* Nd2MoO4(SeO3)2 (space group P-1): r2SCAN meta-GGA mean Nd Bader volume 16.2 Å3, mean Mo Bader volume 10.5 Å3, mean Se Bader volume 14.3 Å3, mean O Bader volume 14.8 Å3